With rev-vdW-DF2, we obtain for the breakup of adsorbed SiOC(CF3)(CHC(CF3)(O)) into surface-bound hfac and one Si adatom on the rhodium (100) surface (hfac: hexafluoroacetylacetonate) (remark: the barrier may be too low, as DFT didn't follow the whole path) a length of the breaking O-Si bond in the transition state of 2.29 Å, an imaginary frequency of the transition state (magnitude, rigid slab) of 45 cm-1, a transition-state net Bader charge of the adsorbate of -0.14 e and a ZPE correction to Ea,fwd of -0.05 eV.
Calculations on the reaction Si(CH3)3(OCH(CH2N(CH3)2)(CH3))* → dmap* + Si(CH3)3* on Cu(111) (dmap: 1-dimethylamino-2-propoxide) with rev-vdW-DF2 yield a length of the breaking O-Si bond in the transition state of 2.15 Å, an imaginary frequency of the transition state (magnitude, rigid slab) of 130 cm-1, a transition-state net Bader charge of the adsorbate of -0.30 e and a ZPE correction to Ea,fwd of -0.05 eV.